Simulation summary

Formula & Symmetry & System & measured & Method & Remark & Result \\
\hline
KMnCl3 & P4/mbm & - & - & DFT (PBEsol) & not the ground state & V/N 23.9 Å³ per atom \\
Cd$_{7}$STe$_{6}$ & R3m & cadmium-site gallium (Ga$_{\mathrm{Cd}}$) (site 5 of 7), substituted fraction x = 1/21 & - & DFT (r2SCAN) & - & lattice parameter a 4.574 angstrom; unit-cell parameter c 78.14 angstrom; ΔV/V (per-atom volumes) -0.100 % \\
MgCd$_{4}$Se$_{2}$Te$_{3}$ & Cm & (010)-oriented surface, 6.7 Å thick & - & DFT (PBEsol) & - & VBM depth below vacuum 5.49 eV \\
monoclinic Ga$_{2}$S$_{3}$ & Cc & gallium-site rhenium (Re$_{\mathrm{Ga}}$) (site 2 of 2), substituted fraction x = 1/12 & - & DFT (r2SCAN) & doubtful & ΔE$_{sub}$ 3.35 eV \\
Zn2SiO4-V & Imma & Nb substituting for Si, 1 in 4 & - & DFT (PBEsol) & doubtful: the moment doesn't fit the electron count, so bands are partly filled on this k-mesh & total spin moment m$_{s}$ of the cell 0.780 Bohr magnetons; maximum atom-resolved spin moment 0.513 Bohr magnetons \\
Mg$_{2}$AgGaSe$_{4}$ & I-42m & (100)-oriented surface, 6.0 Å thick & - & HISS & - & calculated direct band gap 2.659 eV \\
Nb$_{8}$Ni & I4/mmm & - & - & hybrid DFT (HSE06) & - & calculated energy gap 0.00 eV \\
Hf$_{3}$MoRu$_{2}$ & P4/mmm & (110)-oriented surface, 4.5 Å thick & - & hybrid DFT (HSE06) & - & calculated energy gap 0.00 eV \\
CaIr$_{2}$Al$_{9}$ & P6/mmm & - & - & DFT (r2SCAN) & - & average DOS within approximately ±0.4 eV of the Fermi level 0.163 states/eV per atom \\
ordered In$_{0.5}$Ga$_{0.5}$Sb & Pm & neutral antimony-site vacancy (V$_{\mathrm{Sb}}$) (site 1 of 6), calculated in a cell of 24 atoms & - & hybrid DFT (HSE06) & - & calculated occupied-unoccupied gap 0.000 eV \\
SrB$_{2}$S$_{4}$ & Cc & sulfur-site bismuth (Bi$_{\mathrm{S}}$) (site 2 of 4), substituted fraction x = 1/24 & - & DFT (PBEsol) & - & calculated occupied-unoccupied gap 0.595 eV \\
SrLaCo & Cmcm & (001) surface, 9.8 Å film & - & DFT (r2SCAN) & - & average DOS within approximately ±0.2 eV of the Fermi level 0.900 states/eV per atom \\
KTaN$_{2}$ & I-42d & neutral oxygen interstitial (O$_{\mathrm{i}}$), 32-atom simulation cell, with respect to the elemental phases & - & hybrid DFT (HSE06) & doubtful: it includes the strain energy of another functional's geometry & formation enthalpy -0.48 eV \\
MgCu6Zn6 & P6/mmm & (10-11) surface, 7.6 Å film & - & DFT (r2SCAN) & - & nearest-neighbor distance averaged over all atoms 2.486 angstrom; distance between the top and bottom atomic planes of the slab 6.388 angstrom; shortest nearest-neighbor distance 2.385 angstrom \\
Sr$_{2}$Pd$_{4}$Sn$_{3}$As & P-4m2 & palladium-site nickel (Ni$_{\mathrm{Pd}}$) (site 3 of 3), substituted fraction x = 1/16 & - & r2SCAN+rVV10 & - & average DOS within approximately ±0.4 eV of the Fermi level 0.461 states/eV per atom \\
ZnO & Pnma & (100)-oriented surface, 19.8 Å thick & ZnO (wurtzite, P63mc): electron affinity = 4.35 eV & DFT (LDA) & - & electron affinity χ 5.26 eV \\
KScRu$_{2}$O$_{6}$ & Imm2 & (100)-oriented surface, 5.6 Å thick & - & DFT (r2SCAN) & - & nearest-neighbor distance averaged over all atoms 1.974 angstrom; distance between the top and bottom atomic planes of the slab 4.677 angstrom; shortest nearest-neighbor distance 1.816 angstrom \\
TlFeBr$_{3}$ & Pnma & (001)-oriented surface, 15.1 Å thick & - & r2SCAN+rVV10 & - & VBM depth below vacuum 4.99 eV \\
MgGa$_{2}$SnAs$_{4}$ & I-42m & - & - & DFT (r2SCAN) & - & bulk modulus B$_{0}$ 62 GPa \\
Y2Pt3PdGe4 & P-4m2 & neutral Pt vacancy (4-fold site), 30-atom cell, from the pure elements & - & OFR2 & doubtful: it includes the strain energy of another functional's geometry & formation enthalpy 1.83 eV \\
Ti$_{2}$CuAl$_{4}$ & R3m & - & - & EAM (force field) & without LO-TO splitting & top zone-centre optical mode 284 cm-1 \\
Ir$_{2}$ZnGa & P4/mmm & (110)-oriented surface, 8.5 Å thick & - & DFT (PBEsol) & - & average DOS within approximately ±0.2 eV of the Fermi level 0.620 states/eV per atom \\
La$_{2}$Au$_{4}$Ga$_{3}$Al & C222 & gold-site silver (Ag$_{\mathrm{Au}}$) (site 2 of 3), substituted fraction x = 1/12 & - & DFT (r2SCAN) & - & average DOS within approximately ±0.4 eV of the Fermi level 0.461 states/eV per atom \\
BiNbO4 & P-1 & Lu substituting for Bi (6-fold site), 1 in 4 & - & hybrid DFT (HSE06) & - & lattice parameter a 5.440 angstrom; cell length b 7.614 angstrom; unit-cell parameter c 7.841 angstrom; average bond length at the dopant site (6 nearest neighbors) 2.285 angstrom; ΔV/V (per-atom volumes) -3.546 % \\
Sc2ZrPd & P4/mmm & - & - & PBEsol+DMFT & - & largest long-lived d-shell local moment in the paramagnetic state 0.000 Bohr magnetons; largest unscreened (instantaneous) d-shell local moment 0.741 Bohr magnetons; effective mass enhancement 1.001 \\
Y$_{4}$N$_{2}$S$_{2}$Se & C2/m & (010)-oriented surface, 5.7 Å thick & - & hybrid DFT (HSE06) & - & calculated energy gap 1.78 eV \\
HfCoSi & I4/mmm & (100)-oriented surface, 9.2 Å thick & - & r2SCAN+rVV10 & - & surface energy γ 2.91 J/m2 \\
Cd$_{2}$HgO$_{3}$ & R-3m & (10-10)-oriented surface, 3.9 Å thick & - & DFT (r2SCAN) & - & surface energy γ 1.12 J/m2 \\
YHfZn$_{6}$ & P-6m2 & - & - & DFT (PBEsol) & - & average DOS within approximately ±0.4 eV of the Fermi level 0.419 states/eV per atom \\
Ba2CaRuSe6 & C2/m & - & - & PBEsol+DMFT & - & largest long-lived d-shell local moment in the paramagnetic state 0.228 Bohr magnetons; largest unscreened (instantaneous) d-shell local moment 1.302 Bohr magnetons; effective mass enhancement 1.209 \\
Ti$_{3}$Zn$_{2}$N & P4$_{1}$32 & (001)-oriented surface, 10.1 Å thick & - & DFT (LDA) & - & average DOS within approximately ±0.2 eV of the Fermi level 1.074 states/eV per atom \\
Ta$_{7}$Cr & R-3m & neutral boron interstitial (B$_{\mathrm{i}}$), calculated in a cell of 32 atoms & - & DFT (PBEsol) & - & average DOS within approximately ±0.4 eV of the Fermi level 1.109 states/eV per atom \\